Compound  Method  Remark  Result
MoF5 adsorbed on the Mo(321) surface  rev-vdW-DF2  some starts fell apart, so it may be short-lived  ΔZPE of adsorption 0.02 eV; net Bader charge of the adsorbate -1.70 e; change in work function due to adsorption of one adsorbate per 1.11 nm² 0.98 eV; largest harmonic frequency of the adsorbed species 597 1/cm
HF adsorbed on Ru(0001)  rev-vdW-DF2  -  ΔZPE of adsorption 0.02 eV; net Bader charge of the adsorbate -0.06 e; change in work function due to adsorption of one adsorbate per 1.02 nm² 0.02 eV; largest harmonic frequency of the adsorbed species 3477 1/cm